the reaction HCOOH* + O* → HCOO* + OH* on Ru(10-15) precovered with 8.9 O per nm², 1.35 nm² cell / rev-vdW-DF2 (remark: the layer rearranges into a higher form than its reference, and a lower one may exist; the search may have missed a lower arrangement of the layer) / oxygen-hydrogen distance in the activated complex (bond being broken): 1.33 Å / dTS(H-O), forming bond: 1.13 Å / imaginary frequency of the transition state (magnitude, rigid slab): 341 1/cm / net QTAIM charge on the adsorbate in the transition state: -0.88 e